- unsupported 6-cation-layer (010) slab cleaved from ferroelectric o-HfO2 (Pca21), P ∥ c, bare 2×1 slab cell, 2 La-for-Hf substitution(s) and 1 O vacancy per 53 Å², dopants mid-film: r2SCAN+rVV10 (remark: not checked against measurements; includes the doped film's leaving its phase; the k-mesh can miss a band edge) IP (face with the higher vacuum level prior to doping) 6.46 eV, IP (face with the lower vacuum level prior to doping) 8.16 eV, χ, face with the higher vacuum level pre-doping 3.66 eV, χ, face with the lower vacuum level pre-doping 5.36 eV, calculated Eg (counting any surface states) 2.80 eV
- isolated slab of 6 cation layers cut parallel to the (100) plane of β-Ga2O3 (space group C2/m), indexed on a 12.2 × 3.0 × 5.8 Å cell, 2×1 cell, bare, doped with 1 Mg for Ga and 1 interstitial H per 35 Å² cell, dopants in the middle layers: r2SCAN+rVV10 (remark: not checked against measurements; the k-mesh can miss a band edge) ionization energy of the surface with the higher vacuum level 7.28 eV, E_vac − E_VBM at the surface with the lower E_vac 7.10 eV, electron affinity (E_vac − EC), higher-E_vac face 4.54 eV, EA (lower-vacuum-level face) 4.36 eV, calculated Eg (counting any surface states) 2.74 eV
- a free-standing (010) film of 6 cation layers cut from brookite (Pbca) TiO2, indexed on a 9.2 × 5.4 × 5.1 Å cell, with 2 H2O taken up on each face per 47 Å² cell: one-shot HSE06 on r2SCAN+rVV10 orbitals and geometries (remark: not checked against measurements; sensitive to the arrangement of H; the k-mesh can miss a band edge) ionisation energy (mean of both faces) 7.92 eV
- isolated slab of 6 cation layers cleaved from bulk rutile TiO2 (P42/mnm) along the (110) plane, dopants in the second cation layer: 1 La for Ti and 1 interstitial H in a bare 2×1 cell of 38 Å²: one-shot HSE06 on r2SCAN+rVV10 orbitals and geometries (remark: not checked against measurements; the k-mesh can miss a band edge) ionization energy (IE) on the side nearer the dopant atoms 8.73 eV, ionization energy (IE) on the side opposite the dopants 8.25 eV
- T-phase (P42/nmc) Hf0.5Zr0.5O2 (101) film with 6 layers of metal ions and vacuum on both sides, indexed on a 3.6 × 3.6 × 5.2 Å cell, Hf and Zr in alternate planes, with 2 H2O taken up on each face, doped with 1 Ge for Hf per 45 Å² cell, dopants in the middle layers: r2SCAN+rVV10 (remark: not checked against measurements; sensitive to the arrangement of H; the k-mesh can miss a band edge) IP (face with the higher vacuum level prior to doping) 6.89 eV, IP (face with the lower vacuum level prior to doping) 6.68 eV, χ, face with the higher vacuum level pre-doping 2.46 eV, χ, face with the lower vacuum level pre-doping 2.25 eV, calculated Eg (counting any surface states) 4.43 eV
- T-phase (P42/nmc) HfO2 (001) film with 6 layers of metal ions and vacuum on both sides, Miller indices referred to a 3.6 × 3.6 × 5.2 Å cell, 1 HCl adsorbed per 25 Å² surface cell on each side: HSE06 on r2SCAN+rVV10 geometries (remark: not checked against measurements; the film left that phase as it relaxed, and what it became depends on the search; sensitive to the arrangement of H; the k-mesh can miss a band edge) ionisation energy (mean of both faces) 8.43 eV, E_vac − E_CBM averaged over both faces 3.25 eV
- a free-standing (111) film of 6 cation layers cut from polar orthorhombic (Pca21) ZrO2, polar axis c, with 1 × (OH⁻ added on the positive face and H⁺ added on the negative face), doped with 1 Ge for Zr per 46 Å² cell, dopants in the middle layers: one-shot HSE06 on r2SCAN+rVV10 orbitals and geometries (remark: not checked against measurements; sensitive to the arrangement of H; the k-mesh can miss a band edge) surface ionization energy at the positive end of the polarization 7.31 eV, IE of the P⁻ face 6.56 eV, electron affinity χ of the positively poled surface 2.31 eV, E_vac − E_CBM at the negative polar face 1.56 eV, calculated Eg (counting any surface states) 5.00 eV
- T-phase (P42/nmc) ZrO2 (101) film with 6 layers of metal ions and vacuum on both sides, p(1×2), bare surfaces, 1 Si_Zr per 91 Å² cell in the first subsurface cation layer, hkl on a = 3.6, b = 3.6, c = 5.2 Å: one-shot HSE06 on r2SCAN+rVV10 orbitals and geometries (remark: not checked against measurements; the k-mesh can miss a band edge) ionization energy (IE) on the side nearer the dopant atoms 7.92 eV, ionization energy (IE) on the side opposite the dopants 7.84 eV, surface electron affinity on the side of the slab closer to the dopants 2.43 eV, electron affinity of the far surface 2.35 eV, calculated Eg (counting any surface states) 5.49 eV